Computed values

CuTa (P4/nmm, no. 129) was studied in DFT (PBEsol), where its softest optical mode frequency at q = 0 (negative if unstable) equals 86.27 1/cm.
Within WC, VZr₃Si₄C₈ (P1, no. 1) (remark: doubtful: it includes the strain energy of another functional's geometry) is found to have an E_form of -0.05 eV/atom.